## α-quartz SiO₂ in P3₂21, trigonal, Tc_Si defect, charge +1, spin 1, about C2 symmetry, nucleus: Si with 4 O at 1.59 to 1.66 Å, 3.23 Å from the atom with the most spin, mean of 2 alike
HSE06 results
net unpaired spin inside the atomic Voronoi polyhedron: 0.007 electrons
Ns↑ − Ns↓ in the atom's PAW sphere: 0.001 electrons
spin-up minus spin-down p occupation in the atom's PAW sphere: 0.003 electrons
integrated d spin density inside the atomic PAW sphere: 0.003 electrons

## amorphous Si3N4 with 4.3 NH2 and 4.3 NH per nm², etch step (*N)Si(OH)3 + H2O(g) + H2O(g) → *NH + H2O(g) + Si(OH)4(g) (H2O breaking the last Si-N back bond, with a second H2O as the proton's relay; once the site has reacted with 2 H2O), at the Si that starts bonded to O at 1.62, O at 1.64, O at 1.64 and N at 1.75 Å, whose 1.75 Å bond breaks, 1.16 nm² cell
HSE06-D3(BJ)//r²SCAN+rVV10 results
remark: not checked against measurements; one patch of a glass that a learned potential made; one site of one small amorphous model; the surface is metastable, as it has a lower form
E(slab with both reactants co-adsorbed) − E(slab) − ΣE(isolated molecules): -1.25 eV

## a-In-Ga-O (cation ratio In:Ga = 1:5), O atom (bonded to 3 Ga; 3.73 Å from the defect) at an O vacancy with one H 3.2 Å away (charge -1; as H on metal; the missing O was bonded to 3 Ga; the metals nearest to the vacant site are Ga at 1.6 Å, In at 1.8 Å, Ga at 2.1 Å, Ga at 3.1 Å and Ga at 3.4 Å)
LAK on r²SCAN geometries results
remark: such values missed their lab check; a learned potential made the glass; metals trap two of the electrons, and in HSE06 such forms are almost never as stable as charge +1
¹⁷O quadrupole coupling constant (C_Q): 6.21 MHz

## clean wurtzite ZnO(101̄0), F atom (in F5Mo; bonded to Mo, and to Zn of the surface; F-Mo 2.09 Å, F-surface Zn 1.94 Å) of reacted MoF6 (split into F5MoO (with O from the slab, on Zn) and F (on Zn)), coverage 0.75 per nm²
PBEsol ΔSCF on r²SCAN+rVV10 geometries results
remark: not checked against measurements; other products may be lower
EB(F 1s) − EB(F 1s, F bonded to Mo in MoF₆ gas): -3.44 eV